Calculated properties

| Compound | Space group | Theory | Enthalpy of mixing ΔH_mix from the Pmn21 end members ZnBi2O6 and CdBi2O6 [meV/atom] |
|---|---|---|---|
| ZnCdBi4O12 | Pm | GGA-PBE | 5.965 |